With ωB97M-V//r2SCAN+rVV10 with a CCSD(T) cluster correction, we obtain for the reaction O-H* + SiMe3(OMe) + NH3 → O-SiMe3* + MeOH + NH3 (first ligand exchange) on α-cristobalite SiO2(101) with 4.9 single silanols per nm² (1.63 nm² cell) (remark: r2SCAN+rVV10 missed its lab check on barriers; a higher saddle may lie on the way; a lower path may exist; the saddle covers only a later part of the step) an activation barrier (from the adsorbed state) of 1.32 eV, a transition-state energy (relative to the separated reactants) of -0.15 eV and a reverse barrier (from the adsorbed products) of 1.27 eV.
With ωB97M-V//r2SCAN+rVV10, we obtain for the etch step H2O2(g) → H2O (near the surface, with no covalent bond to it) + O (on the site's own Si and its neighbour Si), with the surface's Si-Si (the named bond) parted (the first reaction of H2O2 near the Si-Si dimer bond of (*Si)2(*SiH)Si(OH)) on Si(100)-(2×1), with one H on each dimer atom (1.18 nm² cell) (remark: r2SCAN+rVV10 missed its lab check on barriers; another bond may react more easily) an activation barrier (from the adsorbed state) of 1.19 eV, a transition-state energy (relative to the separated reactants) of 0.77 eV and a reverse barrier of 6.67 eV.